Calculations on YB2C4 in Cmcm with GGA-PBEsol yield a shear modulus of 88 GPa and a modulus of elasticity of 225 GPa.